Calculated properties

compound; case; functional; remark; result
(111)A-oriented InP with a clean 2×2 surface; "reaction Si2H6(g) → SiH3* + SiH3* (dissociative adsorption; SiH3 goes to the In atom and SiH3 to the P atom) at two bonded surface atoms (bare In and bare P), 1.80 nm² cell"; r²SCAN+rVV10; this method missed its lab check on barriers; "activation barrier (from the adsorbed state) 1.34 eV; transition-state energy (relative to the separated reactants) 0.94 eV; reverse barrier 1.45 eV; overall barrier (largest rise from any state to a later one) 1.34 eV"
fluorinated Y₂O₃(111) surface of the bixbyite phase at a F coverage of 9.3 nm⁻²; etch step HCl(g) → Cl (on 1 Y) + H (on 1 O) (HCl splitting its H-Cl bond, starting over Y and O), 1.94 nm² cell; r²SCAN+rVV10; "not checked against measurements; no saddle was found; the surface has many forms, and lower ones may exist"; activation barrier (from the start of the path) 0.00 eV
adsorbate-free GaP(110); "reaction NH3(g) → NH2* + H* (dissociative adsorption; NH2 goes to the Ga atom and H to the P atom) at two bonded surface atoms (bare Ga and bare P), 1.25 nm² cell"; rev-vdW-DF2//r²SCAN+rVV10; r2SCAN+rVV10 missed its lab check on barriers; "activation barrier (from the adsorbed state) 1.89 eV; transition-state energy (relative to the separated reactants) 0.59 eV; reverse barrier 0.99 eV"
fluorinated wurtzite ZnO(10-10) with 11.9 F/nm²; ligand transfer F* + TiBr4 → Br* + TiFBr3, which hands Br to a top Zn atom (originally bonded to 4 F and 1 O), 1.34 nm² cell; ωB97M-V//r²SCAN+rVV10; "r2SCAN+rVV10 missed its lab check on barriers; a higher saddle may lie on the way; a ligand has nearly transferred in the adsorbed state; a lower path may exist; the barrier may be largely the molecule's release from another site; the surface is metastable, as it has a lower form"; "activation barrier (from the adsorbed state) 0.99 eV; overall barrier (largest rise from any state to a later one, desorption included) 0.99 eV"
amorphous SiO₂ with 4.1 F/nm²; ligand transfer F* + GeCl4 → Cl* + GeFCl3, which hands Cl to a top Si atom (originally bonded to 3 O and 1 F), 1.45 nm² cell; r²SCAN+rVV10; "this method missed its lab check on barriers; one patch of a glass that a learned potential made; the surface is metastable, as it has a lower form"; "activation barrier (from the adsorbed state) 2.04 eV; transition-state energy (relative to the separated reactants) 1.49 eV; reverse barrier (from the adsorbed products) 1.01 eV; overall barrier (largest rise from any state to a later one, desorption included) 2.04 eV"
monoclinic HfO₂(001) bearing 7.6 bridging OH per nm² (hydroxylated); reaction O-H* + SiH(NMe2)3 → O-SiH(NMe2)2* + HNMe2 (first ligand exchange), 1.06 nm² cell; rev-vdW-DF2//r²SCAN+rVV10; r2SCAN+rVV10 missed its lab check on barriers; "activation barrier (from the adsorbed state) 0.23 eV; transition-state energy (relative to the separated reactants) -0.75 eV; reverse barrier (from the adsorbed products) 0.15 eV"
uncovered monoclinic WO₃ (001); ligand transfer O* + Hacac → O-H* + acac*, which hands acac to a top W atom (originally bonded to 5 O), 1.08 nm² cell; r²SCAN+rVV10; "not checked against measurements; a higher saddle may lie on the way; a lower path may exist; its electronic state is in doubt; the saddle covers only part of the step; the saddle may be that of another motion"; "activation barrier (from the adsorbed state) 3.92 eV; transition-state energy (relative to the separated reactants) 2.51 eV; overall barrier (largest rise from any state to a later one) 3.92 eV"
Si₅₂N₅₆H₁₆ model of Si-rich a-SiN:H with 13% hydrogen content; reaction Si-Si + NH3 → Si-NH2 + H-Si of one molecule with one Si-Si bond, at the bond with the lowest transition state found; rev-vdW-DF2 on r²SCAN+rVV10 geometries; "barely checked against measurements; the glass is a bond-switching model; probably about 0.2 eV too low, to judge by coupled cluster on molecules; a higher saddle may lie on the way"; activation barrier (from the molecule's lowest state beside the bond) 1.20 eV
hydroxylated hexagonal La2O3(0001), with 10.0 OH per nm²; reaction O-H* + TiCl4 → O-TiCl3* + HCl (first ligand exchange), 1.20 nm² cell; RPBE//r²SCAN+rVV10; "r2SCAN+rVV10 missed its lab check on barriers; other bonds change too; the products lie above the transition state; the saddle covers only part of the step"; activation barrier (from the adsorbed state) 0.25 eV
β-Si₃N₄(0001) surface with 6.0 NH₂/nm² and 6.0 NH/nm²; reaction N-H* + SiBr4 → N-SiBr3* + HBr (first ligand exchange), 1.50 nm² cell; r²SCAN+rVV10; this method missed its lab check on barriers; "activation barrier (from the adsorbed state) 0.34 eV; transition-state energy (relative to the separated reactants) -0.11 eV; reverse barrier (from an intermediate) 0.35 eV"
α-Al₂O₃(0001), hydroxylated, 15.3 bridging OH groups/nm²; "reaction (O)2AlMe* + H2O → (O)2Al(OH)* + CH4 (co-reactant's ligand exchange; following O-H* + AlMe3 → O-AlMe2* + CH4 and then O-H* + O-AlMe2* → (O)2AlMe* + CH4; the grafted Al is bonded to two O and one OH of the surface), 1.37 nm² cell"; r²SCAN+rVV10; this method missed its lab check on barriers; "activation barrier (from the adsorbed state) 1.12 eV; transition-state energy (relative to the separated reactants) 0.42 eV; reverse barrier (from the adsorbed products) 2.17 eV"
(110) face of GaAs with no preadsorbed species; "etch step (*As)(*Br)GaBr2 → the surface without it + GaBr3(g) (GaBr3 leaving; once the site has reacted with 3 Br2), 1.35 nm² cell"; HSE06-D3(BJ)//r²SCAN+rVV10; "not checked against measurements; no saddle was found"; activation barrier 1.36 eV